Simulation summary

r2SCAN+rVV10 run on surface-fluorinated bixbyite Y2O3(111) (3.1 × 10¹⁴ bridging F/cm²) after HF uptake of 4.1 × 10¹⁴ cm⁻², 1.94 nm² cell (remark: a rebuilt layer, which a real surface needn't reach; from a provisional projection) finished: mean F-Y ICOHP (added F bonded to 3 Y) = -2.49 eV, mean F-Y bond order ICOBI (added F bonded to 3 Y) = 0.25